DFT results

r²SCAN gives the cubic CrAg7O12 (331) surface (F-43m, cubic) (spin polarization neglected) a γ_surf of 0.7 J/m².
r2SCANh gives orthorhombic SnCdAg2Te2Se2 (Fmm2, orthorhombic) a V/N of 31 Å³/atom.
r²SCAN predicts that tetragonal Pb2InCu (I4/mcm, tetragonal) has a G-modulus of 13 GPa and a Young's modulus of 36 GPa.
HSE predicts that HfZrTeSe3 (C2/m) has a heat of formation of -1.4 eV/atom.
r²SCAN gives hexagonal Ti4C3As (P6_3/mmc, hexagonal) a density of 5.38 g/cm3, a crystal binding energy relative to isolated atoms of 6.55 eV/atom and a D(E_F) of 0.458 per eV per atom.
r²SCAN gives the tetragonal BiAg2IF4 (001) surface (P4/mmm, tetragonal) a VBM depth below vacuum of 5.6 eV.
r²SCAN gives orthorhombic GaRhTm (Pnma, orthorhombic) a heat of formation of -1.0 eV/atom.
r²SCAN predicts that trigonal AgHf16C12S8 (P-3m1, trigonal) has a heat of formation of -1.2 eV/atom.